At the HSE06 ΔSCF level, a Zn atom (bonded to 4 O at 1.96 to 2.07 Å; 2.4 Å from the defect's centre; 6.9 Å into the amorphous InGaZnO4 from the interface) at an O vacancy with added F (charge +1; 6.0 Å into the amorphous InGaZnO4 from the interface) in a stack of a-Al2O3/a-InGaZnO4 stack (remark: atoms' shifts narrowly missed their lab check; one small model of the interface; includes a wider rearrangement of the stack) shows a defect-induced shift in the Zn 2p binding energy of the same atom of 0.24 eV.

According to r2SCAN ΔSCF on HSE06 geometries, a Zn atom (bonded to 3 O at 1.93 to 2.10 Å and 1 N at 2.04 Å; bonded to the added N; 5.4 Å into the amorphous InGaZn4O7 from the interface) at N on O's site with added H (charge 0; 6.8 Å into the amorphous InGaZn4O7 from the interface) in a stack of a-Al2O3/a-InGaZn4O7 stack (remark: atoms' shifts narrowly missed their lab check; one small model of the interface; includes a wider rearrangement of the stack) has a Zn 2p BE shift (reference: mean peak position inside the amorphous InGaZn4O7, defect absent) of 0.19 eV.